Calculated properties

Within RPBE, the Cs₂Pt₄Ge₃Si (010) surface in Cmcm, No. 63 is found to have a surface energy of 0.19 J/m2.
Within rev-vdW-DF2, the Cu₂Te₃ (112) surface in C2/m, No. 12 is found to have a surface energy of 0.41 J/m2.